Calculated properties

At the r²SCAN+SOC level, Ag2 Pd1 Y3 (space group No. 123) shows a D(E) averaged from about 0.2 eV below to about 0.2 eV above EF of 0.673 states/eV per atom.
At the vdW-DF3-opt1 level, Ag3 Pd1 (space group No. 221) (remark: doubtful) shows a D(E) averaged from about 0.2 eV below to about 0.2 eV above EF of 0.267 states/eV per atom and a Fermi-surface average of vF of 9.096 10⁵ m/s.
At the PBEsol+SOC level, Co1 La1 P1 (space group No. 109) (at the lattice parameters of LaRhP) shows a D(E) averaged from about 0.2 eV below to about 0.2 eV above EF of 0.998 states/eV per atom, a largest on-site spin moment of 0.429 μ_B and a magnitude of the largest atomic orbital magnetic moment of 0.043 μ_B.
According to PBEsol, Au2 S1 Se3 Tl2 (space group No. 38) (under uniaxial strain of -1.2% in the [010] direction) has a D(E) averaged from about 0.2 eV below to about 0.2 eV above EF of 0.116 states/eV per atom, an E(ε) − E(0) of 0.283 meV per atom and an axial stress under uniaxial loading (tensile positive) of -0.304 GPa.
At the PBEsol level, Mo1 P2 (space group No. 12) (under 3 GPa pressure) shows a D(E) averaged from about 0.2 eV below to about 0.2 eV above EF of 0.212 states/eV per atom.
At the HSE06 level, Co1 Rh1 Ta1 (space group No. 12) shows a D(E) averaged from about 0.2 eV below to about 0.2 eV above EF of 0.406 states/eV per atom, a GH of 108.5 GPa, a modulus of elasticity (Hill average) of 287.0 GPa, a Poisson's ratio from the Hill-averaged bulk and shear moduli of 0.323, a polycrystalline longitudinal elastic wave velocity vl of 5.453 km s⁻¹ and a speed of sound (shear waves, polycrystal) of 2.791 km s⁻¹.
At the r²SCAN level, Al1 Ga2 (space group No. 123) (remark: doubtful) shows a D(E) averaged from about 0.2 eV below to about 0.2 eV above EF of 0.374 states/eV per atom.
At the r²SCAN level, Cd1 Pb1 S2 (space group No. 123) shows a D(E) averaged from about 0.2 eV below to about 0.2 eV above EF of 0.104 states/eV per atom.
According to rev-vdW-DF2, BaAuSi2Ge (space group I4mm) has a D(E) averaged from about 0.2 eV below to about 0.2 eV above EF of 0.235 states/eV per atom.
According to LDA (VWN), Li2 Ta3 (space group No. 139) (at the lattice parameters of Ta3Cu2) has a D(E) averaged from about 0.2 eV below to about 0.2 eV above EF of 0.640 states/eV per atom.
According to r²SCAN+rVV10, Ca1 Pd3 Sc2 (space group No. 123) (at the lattice parameters of CaSc2Ni3) has a D(E) averaged from about 0.2 eV below to about 0.2 eV above EF of 0.515 states/eV per atom.
According to vdW-DF3-opt2, ScIr2Ga4 (space group R-3m) has a D(E) averaged from about 0.2 eV below to about 0.2 eV above EF of 0.498 states/eV per atom.
At the r²SCAN level, Nb1 Pd4 (space group No. 87) ((001) biaxial strain, ε = -1.5%) shows a D(E) averaged from about 0.2 eV below to about 0.2 eV above EF of 0.734 states/eV per atom, an E(ε) − E(0) of 4.379 meV per atom and a direction-averaged in-plane stress σip (positive for tension) of -3.097 GPa.
According to HSE06, Hf1 O2 Sc2 (space group No. 71) has a D(E) averaged from about 0.2 eV below to about 0.2 eV above EF of 0.353 states/eV per atom, a GH of 91.84 GPa, a modulus of elasticity (Hill average) of 231.0 GPa, a Poisson's ratio from the Hill-averaged bulk and shear moduli of 0.257, a polycrystalline longitudinal elastic wave velocity vl of 6.176 km s⁻¹ and a speed of sound (shear waves, polycrystal) of 3.530 km s⁻¹.
According to optB88-vdW, Cu3 Ir2 Pt1 (space group No. 187) ((0001) biaxial strain, ε = +0.75%) has a D(E) averaged from about 0.2 eV below to about 0.2 eV above EF of 1.137 states/eV per atom, an E(ε) − E(0) of 2.396 meV per atom and a direction-averaged in-plane stress σip (positive for tension) of 2.978 GPa.
At the HSE06 level, Pd2 V1 (space group No. 63) shows a D(E) averaged from about 0.2 eV below to about 0.2 eV above EF of 0.450 states/eV per atom, a spin polarisation near the Fermi level of 14.60 % and a largest on-site spin moment of 2.134 μ_B.
According to HSEsol, Pt5 Zr1 (space group No. 65) has a D(E) averaged from about 0.2 eV below to about 0.2 eV above EF of 0.498 states/eV per atom.
According to AM05, Ba1 La1 Si2 Zn2 (space group No. 164) has a D(E) averaged from about 0.2 eV below to about 0.2 eV above EF of 0.620 states/eV per atom.
At the r²SCAN level, C1 Nb1 V1 (space group No. 11) shows a D(E) averaged from about 0.2 eV below to about 0.2 eV above EF of 0.439 states/eV per atom, a directionally averaged bare plasma frequency of 2.682 eV and a direction-averaged ρλ of 24.04 10⁻¹⁶ Ω m².
At the LDA level, C1 Se2 Ta2 (space group No. 166) shows a D(E) averaged from about 0.2 eV below to about 0.2 eV above EF of 0.194 states/eV per atom.
According to HISS, NaAuZn2Sn (space group I4mm) (on the lattice of SrAuZn2Sn) has a D(E) averaged from about 0.2 eV below to about 0.2 eV above EF of 0.324 states/eV per atom.
According to HSE06, YbPdCu4 (space group F-43m) (remark: doubtful) has a D(E) averaged from about 0.2 eV below to about 0.2 eV above EF of 0.220 states/eV per atom.
At the HSE06 level, Ga3 N1 P1 Sb1 (space group No. 156) (under 4 GPa pressure) shows a D(E) averaged from about 0.2 eV below to about 0.2 eV above EF of 0.078 states/eV per atom.
At the r²SCAN level, Hf1 Zr4 (space group No. 71) ((010) biaxial strain, ε = +2%) shows a D(E) averaged from about 0.2 eV below to about 0.2 eV above EF of 0.835 states/eV per atom, an E(ε) − E(0) of 11.38 meV per atom and a direction-averaged in-plane stress σip (positive for tension) of 3.833 GPa.